DFT results

crystal & symmetry & method & permittivity at 633 nm (ε1) & permittivity at 633 nm (ε2) \\
\hline
AuCu$_{6}$Pt & P4/mmm, tetragonal & r2SCAN & -13 & 15 \\
CoFe$_{5}$ & P4/mmm, tetragonal & r2SCAN & -1.2 & 20 \\
ScNb & P21/m & r2SCAN & 0.12 & 32 \\
In$_{2}$TiHf$_{9}$ & P4/mmm, tetragonal & r2SCAN & -6.0 & 21 \\
Au6Zn2In & C2/m & r2SCAN & -24 & 12 \\
GaPdYCa & Amm2, orthorhombic & r2SCAN & -7.4 & 13 \\
CuZr$_{4}$Mg & P4/mmm, tetragonal & r2SCAN & -5.4 & 23 \\
SnNi$_{2}$Hf$_{2}$ & Cmmm, orthorhombic & r2SCAN & 6.1 & 14 \\
SrY5Ag6 & Cmmm & r2SCAN & -3.6 & 5.0 \\
PtLaAs & I4$_{1}$md, tetragonal & r2SCAN & 7.6 & 13 \\
RuAuZn2 & P4/mmm & r2SCAN & -4.9 & 21 \\
IrCa$_{2}$C$_{2}$ & P$\bar{3}$m1, trigonal & r2SCAN & -0.99 & 7.6 \\